Calculated properties

| Crystal | Space group | Case | Method | Remark | Result | experimental value |
|---|---|---|---|---|---|---|
| LiSi2N3 | Cmc21 | - | PBE+D3 | - | theoretical smallest direct gap 5.667 eV | - |
| monoclinic Co3Al8 | No. 12 | - | r2SCAN meta-GGA | - | density of states within about 0.4 eV of the Fermi level 0.359 states/eV per atom | - |
| orthorhombic In3GaN2As2 | No. 35 | - | DFT (PBE) | - | density of states within about 0.4 eV of the Fermi level 0.175 states/eV per atom | - |
| monoclinic ZrMo3Te8 | No. 6 | Fe-for-Mo substitution (site 2 of 3), 1-in-6 replacement | MACE-MPA-0 (machine-learned potential) | doubtful: it includes the strain energy of another functional's geometry | substitution energy 0.79 eV | - |
| monoclinic InAlN2 | No. 8 | O-for-N substitution (site 4 of 6), 1-in-18 replacement | DFT (PBEsol) | - | lattice constant a 12.21 Å; lattice constant b 3.306 Å; lattice constant c 7.941 Å; mean distance from the doped site to its 4 nearest neighbours 2.075 Å; change in volume per atom 0.632 % | - |
| arsenopyrite-type RuSbS | - | (0 0 1) surface plane, t_film = 5.7 Å | PET-OMAD-S (machine-learned potential) | - | surface energy 0.97 J/m2 | - |
| α-Cr | - | (0 0 1) surface plane, t_film = 9.9 Å | rev-vdW-DF2 | doubtful | work function 4.35 eV | Cr (bcc, Im-3m): work function = 4.45 eV |
| TiRuNiAl | P4mm | Sc substituting for Ti, 12.5% Sc | DFT (PBEsol) | - | density of states within about 0.4 eV of the Fermi level 0.418 states/eV per atom | - |
| chalcopyrite CuInS2 | I-42d | - | DFT (PBEsol) | - | theoretical gap between filled and empty levels 0.019 eV | - |
| Ge2ZrTiO8 | P2 | - | revTPSS | - | theoretical band gap 2.70 eV | - |
| tetragonal ZrO2 | - | N-for-O substitution, 25% N-doped | DFT (PBE) | - | theoretical widest gap near the Fermi level 1.014 eV; theoretical gap between filled and empty levels 0.081 eV | undoped ZrO2 (tetragonal, P42/nmc): band gap = 5.8 eV |
| hexagonal Sn3C2Ge | No. 186 | - | DFT (PBEsol) | - | density of states within about 0.4 eV of the Fermi level 0.225 states/eV per atom | - |